Q: What does r2SCAN on r2SCAN+rVV10 geometries give for a surface Hf atom (bonded to 3 O and 4 F, and to O of the adsorbate; 2.1 Å below the adsorbate-free surface's top heavy atom) beside intact adsorbed H2O2 on fluorinated monoclinic HfO2(-111), with 18.3 F per nm² (coverage 0.76 per nm²) (remark: the surface is metastable, as it has a lower form; a bond of the surface opens)?
A: The ground-state Bader charge of Hf is 2.72 e and the net Bader charge of the core-ionized hafnium atom, core-hole charge included is 2.89 e.